Calculated properties

## PbHg3Te4 in #215, Pb-site Bi (BiPb), 1 in 4
AM05 results
remark: doubtful: it includes the strain energy of another functional's geometry
substitution energy: 0.37 eV

## Li3SrNb4O12 in #204, O-site P (PO), 1 in 24
hybrid DFT (HSE06) results
substitution energy: 5.89 eV

## Se2Cl in #12, Se-site Sb (SbSe) (3-fold site), 1 in 24
DFT (LDA) results
remark: doubtful: it includes the strain energy of another functional's geometry
substitution energy: -0.11 eV

## CuIn2PSe2 in #119, Cu-site Cd (CdCu), 1 in 5
r²SCAN+D3(BJ) results
substitution energy: 0.16 eV

## Mg4Rh2AuCu in #166, Mg-site Sn (SnMg) (14-fold site), 1 in 16
GAM results
remark: doubtful: it includes the strain energy of another functional's geometry
substitution energy: -0.60 eV

## La2Ni4AlP3 in #115, Al-site Zn (ZnAl), 1 in 4
hybrid DFT (HSE06) results
substitution energy: 0.55 eV

## Y8P3Te4Se in #166, Y-site Lu (LuY) (next to 3 P and 3 Te), 1 in 16
DFT (r2SCAN) results
substitution energy: 0.38 eV

## stannite Cu2HgGeS4, Hg-site Ni (NiHg), 1 in 4
DFT (PBEsol) results
substitution energy: 0.00 eV